Simulation summary

- Ti2Pt (I4/mmm): EAM (force field) lowest optical-branch frequency at the BZ center (negative for an imaginary mode) 156.6 cm-1
- In₂Ga₃P₃Te₃ (Pmm2, no. 25): MACE-MPA-0 (machine-learned potential) (remark: without LO-TO splitting) maximum zone-center phonon frequency (no LO-TO splitting) 331 cm-1
- LaPdSb (F-43m): WC CBM effective mass 0.43 mₑ
- Ag2CdPbTe4 (I-42m): PET-OMat-S (machine-learned potential) C44 14.03 GPa, Poisson's ratio (Voigt–Reuss–Hill average) 0.377, polycrystalline longitudinal sound velocity 2.798 km s⁻¹, speed of sound (shear waves, polycrystal) 1.243 km s⁻¹, Debye characteristic temperature from elastic data 126.8 K
- SrPbWO₆ (P312, no. 149): SCAN0 calculated band gap 3.74 eV
- MoAl₅ (Amm2, no. 38): HSE03 calculated band gap 0.00 eV
- Mn₄Zn₃GaSi₄ (Amm2, no. 38), at the lattice parameters of Mn₄Zn₃GaGe₄: PET-OMat-S (machine-learned potential) (remark: without LO-TO splitting) maximum zone-center phonon frequency (no LO-TO splitting) 338 cm-1
- Ba₂SrB₂O₆ (R3̄m, no. 166): GGA-PBEsol long-wavelength index of refraction (isotropic average) 1.846, Δn (n_e − n_o) -0.150
- Al₅N₃O₃ (Pmm2, no. 25): GGA-PBEsol Debye characteristic temperature from elastic data 672.1 K
- Co₂PdPt₅ (I4/mmm, no. 139): PET-OMat-S (machine-learned potential) Debye characteristic temperature from elastic data 292.9 K
- CrRh3 (Pm-3m): PET-OMat-S (machine-learned potential) lowest optical-branch frequency at the BZ center (negative for an imaginary mode) 149.4 cm-1
- ZrHf₂Ru₃ (P4/mmm, no. 123): PET-MAD-S 1.6 (machine-learned potential) ΔH_f -0.83 eV/atom
- Zr2AgAl (P4/mmm): r²SCAN length of lattice vector a 3.055 Å, unit-cell edge length c 8.294 Å, crystallographic density D_x 6.806 g/cm^3, nearest-neighbor distance averaged over all atoms 2.978 Å
- BaTiPb2O6 (P4mm): mBEEF atomic volume 15.0 Å³ per atom
- In₂BiP (P4̄m2, no. 115): GGA-PBEsol compression modulus 47 GPa
- Heusler ScCo₂Sn, under biaxial strain of +3% in the (001) plane: GGA-PBEsol lowest optical-branch frequency at the BZ center (negative for an imaginary mode) 165.6 cm-1